Simulation summary

Within r2SCAN+rVV10, Sn₃BaS₄ in No. 8 is found to have a density of 4.92 g/cm³, an energy above competing phases of 39 meV/atom and a cohesive energy of 4.11 eV/atom.

A neutral vacant silicon site (Va_Si) in MgNa₂SiO₄ in No. 7 was studied in r2SCAN, where its change of the net moment by a vacancy equals 0.00 μB.

Within BEEF-vdW, on RPBE's structures, the (110) surface of B2 CoAl in Pm-3m is found to have an adsorption energy of H by BEEF-vdW of -0.53 eV, an adsorption energy of CO by BEEF-vdW of -1.97 eV and an adsorption energy of H less that of CO by BEEF-vdW of 1.44 eV.

Within HSE06, CaB4O7 in Pmn21 is found to have a calculated band gap of 8.59 eV.

A ruthenium dopant on a tantalum site (Ru_Ta) in TaAgCa₂O₆ in No. 11 was studied in r2SCAN, against HSE06's band edges, where its defect's donor level, below the conduction-band bottom equals 0.42 eV and its defect's deepest level, from the nearer band edge equals 0.82 eV.

Within HSE06, PbP7 in P21/c is found to have a calculated least direct gap of 1.70 eV.

Within r2SCAN, a (1 2 1)-oriented Sr₂F₅ surface in No. 72 is found to have a surface energy of 0.52 J/m².

Within r2SCAN, CoFe₆Si in No. 160 is found to have a formation energy of -0.17 eV per atom.